DFT results

Calculations on W2AuAl5 (P4/mmm) with DFT (PBE) (remark: doubtful) yield a density of states within about 0.2 eV of the Fermi level of 0.206 states/eV per atom. Calculations on trigonal ordered ReS₀.₅Se₁.₅ (P3m1) (on the lattice of W2SSe3) with r²SCAN+rVV10 yield a density of states within about 0.2 eV of the Fermi level of 0.823 states/eV per atom.